First-principles data

Compound  Space group  Functional  Remark  Energy of mixing ΔE_mix (reference states: ThTl₂F₆ and ThIn₂F₆, both in space group P6̄2m) [meV atom⁻¹]
F₆InThTl  P6̄, no. 174  DFT-PBEsol  doubtful: the cell and its end members may not have kept one structure  -0.106